Simulation summary

- Hf₃N₂ (No. 160): GGA-PBEsol c-axis resistivity–mean free path product 13.20 10⁻¹⁶ Ω m²
- AlB2-type HfB₂ (No. 191): r²SCAN c-axis resistivity–mean free path product 23.27 10⁻¹⁶ Ω m²
- MoAl₄ (No. 87): GGA-PBEsol c-axis resistivity–mean free path product 23.43 10⁻¹⁶ Ω m²
- CaZn₃Ga (No. 107), lattice parameters set to SrZn₃Ga values: r²SCAN c-axis resistivity–mean free path product 11.41 10⁻¹⁶ Ω m²
- Ti₂Ge (No. 140): GGA-PBEsol c-axis resistivity–mean free path product 10.82 10⁻¹⁶ Ω m², energy relative to the P-62m phase 55.15 meV per atom
- CaMgPd₂Ge₂ (No. 164): r²SCAN c-axis resistivity–mean free path product 30.28 10⁻¹⁶ Ω m²
- Au₂InSn₂Sb (No. 115): r²SCAN c-axis resistivity–mean free path product 12.53 10⁻¹⁶ Ω m²
- LaScRh (P4/nmm): r²SCAN c-axis resistivity–mean free path product 8.942 10⁻¹⁶ Ω m²
- TiNi3Cu2 (P4/mmm): GGA-PBEsol c-axis resistivity–mean free path product 26.86 10⁻¹⁶ Ω m²
- HfCuGe (No. 187), lattice parameters set to HfCuSn values: r²SCAN c-axis resistivity–mean free path product 27.01 10⁻¹⁶ Ω m²
- Sc2ZrN3 (P-3m1): GGA-PBEsol c-axis resistivity–mean free path product 26.02 10⁻¹⁶ Ω m², polycrystalline Poisson's ratio ν (Hill average) 0.198, polycrystalline P-wave velocity 9.221 km s⁻¹, transverse wave speed cT in a polycrystalline solid 5.657 km s⁻¹, Debye temperature (elastic) 827.2 K
- LaRu₂Si₂B (No. 123): r²SCAN c-axis resistivity–mean free path product 11.71 10⁻¹⁶ Ω m²
- Ti₂PtN (No. 166): BEEF-vdW c-axis resistivity–mean free path product 41.38 10⁻¹⁶ Ω m²
- CaLu₃ (No. 187): GGA-PBEsol c-axis resistivity–mean free path product 25.07 10⁻¹⁶ Ω m²
- Y2IrIn (P4/mmm): r²SCAN c-axis resistivity–mean free path product 24.09 10⁻¹⁶ Ω m²
- V₂Pt₃Zn (No. 123): r²SCAN c-axis resistivity–mean free path product 12.97 10⁻¹⁶ Ω m²
- Ca₂Cu₃Si (No. 166), lattice parameters set to Ca₂Ir₃Si values: GGA-PBEsol c-axis resistivity–mean free path product 11.40 10⁻¹⁶ Ω m²
- AgLaSn (No. 129): r²SCAN c-axis resistivity–mean free path product 71.59 10⁻¹⁶ Ω m²
- CaPdAuP₂ (No. 119): r²SCAN c-axis resistivity–mean free path product 17.02 10⁻¹⁶ Ω m²
- Ag₂ZnGa (No. 119): GGA-PBEsol (remark: doubtful) c-axis resistivity–mean free path product 14.42 10⁻¹⁶ Ω m²
- SrZnAg (No. 187): r²SCAN (remark: doubtful) c-axis resistivity–mean free path product 17.92 10⁻¹⁶ Ω m²
- LaAu2AgZn2 (P-3m1), on the lattice of SrAu2AgZn2: r²SCAN c-axis resistivity–mean free path product 18.78 10⁻¹⁶ Ω m²
- ScAlSi (No. 139): r²SCAN c-axis resistivity–mean free path product 14.56 10⁻¹⁶ Ω m²
- LaRhSn₃ (No. 107): r²SCAN c-axis resistivity–mean free path product 21.35 10⁻¹⁶ Ω m²